## Al3 Ce1 Ni2 [No. 191], neutral missing cerium atom, supercell size: 36 atoms, reference: pure elements
GGA-PBEsol results
formation energy E_f: 4.80 eV

## Zr3Pt3Al2Ga [Amm2]
GGA-PBEsol results
average distance from Al to its 4 nearest neighbors: 2.601 Å

## ordered PbSe0.5Te0.5 [No. 141], (100)-oriented surface, d_slab = 9.4 Å
GGA-PBEsol results
electron affinity: 3.87 eV

## Ti2TaSi6 [C222], (001) surface, 19.6 Å film
LDA results
remark: doubtful: it includes the strain energy of another functional's geometry
γ_surf: 2.30 J/m^2

## As1 Cu1 Zr4 [No. 124], gold on the copper site, site fraction 1/4
SevenNet-l3i5 (machine-learned potential) results
substitutional energy: -0.84 eV

## As3 Bi1 Se6 [No. 11], (010)-oriented surface, d_slab = 7.7 Å
HSE results
remark: doubtful: it includes the strain energy of another functional's geometry
γ_surf: 0.12 J/m^2

## As1 F1 Sr1 Zn1 [No. 129], (100)-oriented surface, d_slab = 8.1 Å
TASK results
electron affinity: 1.40 eV

## Hf5ZrC3N3 [Amm2], S substituting for N (next to 5 Hf and 1 Zr), 16.7% S
LDA results
density of states within about 0.4 eV of the Fermi energy: 0.232 states/eV per atom

## Al4 Cu5 [No. 139], (110)-oriented surface, d_slab = 11.1 Å
r2SCAN+rVV10 results
remark: doubtful: the k-mesh, or the interpolation on it, may be too coarse
work function: 4.58 eV

## Ba1 Pt1 Si3 [No. 107], (100)-oriented surface, d_slab = 8.8 Å
GGA-PBEsol results
γ_surf: 0.99 J/m^2

## Ti3VN4 [Cmmm], neutral V vacancy, 32-atom cell
SCAN results
density of states within about 0.4 eV of the Fermi energy: 0.434 states/eV per atom

## As1 Mg1 P1 Sn1 [No. 9]
GGA-PBEsol results
remark: doubtful
static εr: 13.3